Computed values

an O vacancy in amorphous InGaZnO4 (cooled at 270 K/ps) (mean over O sites bonded to 2 In + 2 Zn) was studied in DFT-r2SCAN (remark: a learned potential made the glass; not checked against measurements), where its relative site energy versus the average O site (q = +2) equals -0.18 eV.